Simulation summary

Crystal & Space group & Method & Result \\
\hline
Tm6CoBi2 & P-62m & r²SCAN+rVV10 & ρλ figure of merit along the worst transport axis 62.1 ×10⁻¹⁶ Ω m²; spin polarization of the current 65 % \\
HfPd4Zn2Ga & P4/mmm, tetragonal & r2SCAN & electric field gradient Vzz at Hf 6.28 ×10²¹ V/m²; (Vxx − Vyy)/Vzz at the Hf site 0.00; absolute value of the nuclear quadrupole coupling constant of hafnium 511 MHz; position of the highest-frequency peak in the hafnium NQR spectrum 110 MHz; electric field gradient Vzz at Pd 5.79 ×10²¹ V/m²; (Vxx − Vyy)/Vzz at the Pd site 0.21 \\
ZrNb2P & Cmcm & r2SCAN & NN Nb–P separation 2.55 Å; NN Zr–P separation 2.77 Å \\
Sc2ZrRu3Ge3 & Amm2 & r2SCAN & shear modulus μ 90.8 GPa; Young modulus 231 GPa; Poisson's coefficient ν 0.27; theoretical density 7.96 g/cm3; B 168 GPa; AU 0.41 \\
Ba5Zn & C2/m, monoclinic & r2SCAN & partial DOS of Ba 5d states at EF per eV and Ba atom 0.95; partial DOS of Zn 3d states at EF per eV and Zn atom 0.007 \\
YPt3Ga6 & P21/m, monoclinic & r2SCAN & ρλ figure of merit along the worst transport axis 44.8 ×10⁻¹⁶ Ω m² \\
C15H17ClCuN2O2 & P-1, triclinic & HSE06 & size of the largest magnetic moment inside any copper atomic sphere 0.69 μ_B \\
CsSr2YBr8 & P2/m, monoclinic & HSE06 & computed band gap 4.8 eV \\